We ran AM05 on Mg2Hg3ZnS6 (space group P3m1) (P = 2 GPa) and found that its electron effective mass m* is 0.12 m_0. When C2F6Hg2O6S2 (space group P-1) (at 6 GPa) is calculated with HSE06+D3(BJ) (remark: doubtful), the electron effective mass m* is 4.35 m_0. We ran PBEsol on KTlI2 (space group R-3m) (P = 8 GPa) and found that its electron effective mass m* is 0.81 m_0. We ran TASK on Sr2GaSe4 (space group P21/c) and found that its electron effective mass m* is 0.57 m_0. We ran r2SCAN+D3(BJ) on C16H8N2 (space group P-1) and found that its electron effective mass m* is 2.17 m_0. We ran r²SCAN on KLaZr2O6 (space group Amm2) and found that its electron effective mass m* is 0.73 m_0. When GaBN2 (space group P3m1) is calculated with HSEsol, the electron effective mass m* is 0.39 m_0. When Na2Mg2AsP (space group P-4m2) is calculated with PBEsol, the electron effective mass m* is 0.11 m_0. We ran r²SCAN on Sr2ScNbO6 (space group Fm-3m) and found that its electron effective mass m* is 0.62 m_0. When PbCd2ZnSe4 (space group P1) is calculated with r²SCAN, the electron effective mass m* is 0.41 m_0. When C10O10Re2 (space group C2/c) is calculated with rVV10, the electron effective mass m* is 2.29 m_0. When C7H4I2Se (space group P21/m) is calculated with r2SCAN+D3(BJ)-ATM (remark: doubtful), the electron effective mass m* is 2.04 m_0.